ferroelectric Pca2_1 Hf0.5Zr0.5O2(111) film sandwiched between Ru(0001) electrodes under short-circuit conditions, 6 cation planes thick, ordered alloy, hcp Ru strained to fit the film, abrupt single-domain model, polarization counted from cubic fluorite, polarized from bottom to top, with one added O atom just above cation plane 5 from the bottom (by its place in the cubic fluorite), one per 45 Å², neutral cell / PBEsol on r2SCAN+rVV10 geometries (remark: not checked against measurements) / formation energy of the added O (relative to O2 at 0 K, uncorrected) 1.14 eV